DFT results

At the r2SCAN+rVV10 level, CaRhBi2 [Cmcm, no. 63] shows a magnetization M of 0.00 μ_B/atom.
At the HSE06 level, Zn3TeS2 [Cmc21] shows a magnetization M of 0.00 μ_B/atom.
At the r2SCAN level, Ti16ReC8As7 [P-6m2] shows a magnetization M of 0.00 μ_B/atom.
According to r2SCAN, Cu2MgO3 [Pmmn] has a magnetization M of 0.00 μ_B/atom.
At the r2SCAN level, Al2TeSe2 [Cc, no. 9] shows a magnetization M of 0.00 μ_B/atom.
According to r2SCAN+rVV10, BaGa(BO3)F2 [P63/m, no. 176] has a magnetization M of 0.00 μ_B/atom.
According to r2SCANh, Mg16Ti7SnO32 [C2] has a magnetization M of 0.00 μ_B/atom.
According to r2SCAN, LiAlSi [F-43m] has a magnetization M of 0.00 μ_B/atom.
At the r2SCANh level, ordered Sr0.125Ca0.875Ge2O5 [Cm, no. 8] shows a magnetization M of 0.00 μ_B/atom.
At the r2SCAN+U level, GaCrSbO6 [P42nm] (remark: the magnetic order is undecided) shows a magnetization M of 0.00 μ_B/atom.
According to r2SCAN, V72CrGe23N24 [Fmm2, no. 42] (remark: the magnetic order is undecided) has a magnetization M of 0.01 μ_B/atom.
At the r2SCAN level, V64ZnSi31C32 [P-6m2, no. 187] shows a magnetization M of 0.00 μ_B/atom.
At the r2SCAN+rVV10 level, PbCl2 [Fm-3m, no. 225] shows a magnetization M of 0.00 μ_B/atom.
According to r2SCAN+rVV10, SrZnSnSe4 [Ama2, no. 40] has a magnetization M of 0.00 μ_B/atom.
At the r2SCAN level, K3SmSb2O6 [P-3m1, no. 164] (remark: 4f moments left out) shows a magnetization M of 0.00 μ_B/atom.
According to r2SCAN, HfOS [P213] has a magnetization M of 0.00 μ_B/atom.